First-principles data

[DFT-PBEsol] AuCd (R-3m), (11-20) surface, 6.0 Å film: surface energy = 0.81 J/m2
[PET-OMAD-S (machine-learned potential)] CuSnP₂ (I-42d, no. 122), (110) slab, 3.9 Å thick film: surface energy = 0.76 J/m2
[DFT-PBEsol] fcc cobalt, (001) slab, 12.1 Å thick film: surface energy = 2.98 J/m2; vs experiment: Co (Fm-3m): mean surface energy 1.95 J/m² (solid-vapour, near melting point)
[PET-MAD-S 1.6 (machine-learned potential)] Ta2WMo3 (Amm2), (010) surface, 6.9 Å film: surface energy = 2.91 J/m2
[DFT-r2SCAN] HfZrTiN₃ (Imm2, no. 44), (010) slab, 8.9 Å thick film (remark: doubtful: it includes the strain energy of another functional's geometry): surface energy = 1.55 J/m2
[DFT (LDA)] ordered PbS₀.₈Se₀.₂ (R-3m, no. 166), (11-20) slab, 6.3 Å thick film (remark: doubtful: it includes the strain energy of another functional's geometry): surface energy = 0.79 J/m2
[PET-OMAD-S (machine-learned potential)] In₂AlP₃ (Imm2, no. 44), (010) slab, 12.2 Å thick film: surface energy = 0.73 J/m2
[DFT-PBE] Ga2NAs (C2/m), (110) surface, 10.2 Å film (remark: doubtful: it includes the strain energy of another functional's geometry): surface energy = 0.76 J/m2
[DFT-PBE] W2Ag (P-3m1), (11-20) surface, 11.6 Å film: surface energy = 2.16 J/m2
[DFT-r2SCAN] CoNiGeSi (P2₁/m, no. 11), (001) slab, 17.5 Å thick film (remark: doubtful: it includes the strain energy of another functional's geometry): surface energy = 1.83 J/m2
[MACE-MPA-0 (machine-learned potential)] MgHf₂N₃I (P4/mmm, no. 123), (110) slab, 9.0 Å thick film: surface energy = 0.56 J/m2
[RPBE] ordered Sn₀.₅Si₀.₅ (I-4m2, no. 119), (100) slab, 8.0 Å thick film (remark: doubtful: it includes the strain energy of another functional's geometry): surface energy = 0.52 J/m2